Within GFN1-xTB (tight binding), TaW2MoSe8 (P-6m2) is found to have a density of electronic states g(E) within roughly 0.4 eV on either side of the Fermi level of 0.301 states/eV per atom.

Within DFT (PBEsol), a neutral Pt-on-Ge antisite (site 2 of 3) in MgY2Pt3Ge4 (P-4m2) (30-atom cell, from the pure elements) is found to have a formation enthalpy of 0.7 eV.

Mo4Cr (I4/m) was studied in DFT-LDA, where its density of electronic states g(E) within roughly 0.2 eV on either side of the Fermi level equals 0.708 states/eV per atom.

Within HSEsol, S substituting for As (site 6 of 6) in AlBAs2 (P1) (1 in 24) is found to have a calculated largest gap near EF of 0.583 eV, a calculated gap between the highest occupied and lowest unoccupied levels of 0.552 eV, a total magnetization of the cell of 1 Bohr magnetons and a largest atomic spin magnetic moment of 0.292 Bohr magnetons.